{"formula": "AgCa8CuPd6", "sg": "Fmm2", "case": "-1.5% biaxial strain in the (100) plane", "xc": "DFT-PBEsol", "near-Fermi-level density of states (DOS, window half-width ≈ 0.4 eV) [states/eV per atom]": 0.384, "strain energy [meV/atom]": 3.030, "average in-plane stress (tensile positive) [GPa]": -1.273}
{"formula": "GeSiV12W2", "sg": "Fm-3", "xc": "DFT-r2SCAN", "near-Fermi-level density of states (DOS, window half-width ≈ 0.4 eV) [states/eV per atom]": 0.880}
{"formula": "Ga4SSeTe6Tl4", "sg": "Pm", "xc": "DFT-PBEsol", "near-Fermi-level density of states (DOS, window half-width ≈ 0.4 eV) [states/eV per atom]": 0.322}
{"formula": "TaW4MoAs6", "sg": "P3m1", "xc": "DFT-r2SCAN", "near-Fermi-level density of states (DOS, window half-width ≈ 0.4 eV) [states/eV per atom]": 0.950}
{"formula": "Sc6IrTeSe", "sg": "P-62c", "xc": "DFT-PBEsol", "near-Fermi-level density of states (DOS, window half-width ≈ 0.4 eV) [states/eV per atom]": 1.028}
{"formula": "LaPdPtGe2", "sg": "C2", "xc": "DFT-PBEsol", "near-Fermi-level density of states (DOS, window half-width ≈ 0.4 eV) [states/eV per atom]": 0.617}
{"formula": "S6Ta3Y2", "sg": "R32", "xc": "DFT-HSE06", "near-Fermi-level density of states (DOS, window half-width ≈ 0.4 eV) [states/eV per atom]": 0.517}
{"formula": "BInN2", "sg": "P3m1", "xc": "r2SCAN+rVV10", "near-Fermi-level density of states (DOS, window half-width ≈ 0.4 eV) [states/eV per atom]": 0.478}
{"formula": "Ba3Ge3Pb2SbSr3", "sg": "C2", "case": "-1% biaxial strain in the (010) plane", "xc": "DFT-HSE06", "near-Fermi-level density of states (DOS, window half-width ≈ 0.4 eV) [states/eV per atom]": 0.420}
{"formula": "Cu6GeO8", "sg": "Fm-3m", "case": "at 6 GPa", "xc": "optB88-vdW", "near-Fermi-level density of states (DOS, window half-width ≈ 0.4 eV) [states/eV per atom]": 0.420}
{"formula": "Ca4O8RuTi", "sg": "Cmmm", "xc": "DFT-PBEsol", "near-Fermi-level density of states (DOS, window half-width ≈ 0.4 eV) [states/eV per atom]": 0.262, "degree of spin polarisation around EF [%]": -81.73, "largest atomic spin magnetic moment [Bohr magnetons]": 1.325}
{"formula": "CuMnZr2", "sg": "Immm", "case": "+1.5% biaxial strain in the (001) plane", "xc": "optB88-vdW", "near-Fermi-level density of states (DOS, window half-width ≈ 0.4 eV) [states/eV per atom]": 0.908}
{"formula": "FeGa5Zr6", "sg": "Immm", "xc": "DFT-r2SCAN", "near-Fermi-level density of states (DOS, window half-width ≈ 0.4 eV) [states/eV per atom]": 0.645, "degree of spin polarisation around EF [%]": 0.61, "largest atomic spin magnetic moment [Bohr magnetons]": 2.316}
{"formula": "AgPt", "sg": "Pmmn", "xc": "DFT-PBEsol", "near-Fermi-level density of states (DOS, window half-width ≈ 0.4 eV) [states/eV per atom]": 0.485}
{"formula": "Cu3AsTe4", "sg": "Pmn21", "case": "+1.5% biaxial strain in the (001) plane", "xc": "MS-PBEl", "near-Fermi-level density of states (DOS, window half-width ≈ 0.4 eV) [states/eV per atom]": 0.434}
{"formula": "C3SiW8", "sg": "R-3m", "xc": "r2SCAN+rVV10", "near-Fermi-level density of states (DOS, window half-width ≈ 0.4 eV) [states/eV per atom]": 0.570}
{"formula": "AsGe2La4Ni4P", "sg": "Imm2", "xc": "vdW-DF3-opt1", "near-Fermi-level density of states (DOS, window half-width ≈ 0.4 eV) [states/eV per atom]": 0.708}
{"formula": "Ag3AuZn", "sg": "Cm", "case": "Cm order with 100% unlike pairs", "xc": "DFT-HSE06", "near-Fermi-level density of states (DOS, window half-width ≈ 0.4 eV) [states/eV per atom]": 0.227}
{"formula": "Ge6Mo2Si2TaW", "sg": "Imm2", "xc": "DFT-r2SCAN", "near-Fermi-level density of states (DOS, window half-width ≈ 0.4 eV) [states/eV per atom]": 0.276}
{"formula": "Al2CuIr2Ni", "sg": "P4mm", "xc": "DFT-r2SCAN", "near-Fermi-level density of states (DOS, window half-width ≈ 0.4 eV) [states/eV per atom]": 0.489}
{"formula": "Pd4Co4Si3Ge", "sg": "I4mm", "xc": "HISS", "remark": "doubtful: a missing or small moment may come from starting with too little spin, or none", "near-Fermi-level density of states (DOS, window half-width ≈ 0.4 eV) [states/eV per atom]": 0.349}
{"formula": "K2TaAlO6", "sg": "P4/mmm", "case": "P4/mmm order with 67% unlike pairs", "xc": "DFT-r2SCAN", "near-Fermi-level density of states (DOS, window half-width ≈ 0.4 eV) [states/eV per atom]": 0.637, "energy per atom referenced to the Fm-3m atomic arrangement [meV/atom]": 18.29}
{"formula": "Co5IrSc6", "sg": "Cmmm", "case": "+4.5% uniaxial strain along [001], other dimensions held", "xc": "DFT-r2SCAN", "near-Fermi-level density of states (DOS, window half-width ≈ 0.4 eV) [states/eV per atom]": 0.572, "degree of spin polarisation around EF [%]": -25.26, "largest atomic spin magnetic moment [Bohr magnetons]": 1.244}
{"formula": "Cu3W", "sg": "I4/mmm", "xc": "BEEF-vdW", "near-Fermi-level density of states (DOS, window half-width ≈ 0.4 eV) [states/eV per atom]": 0.676}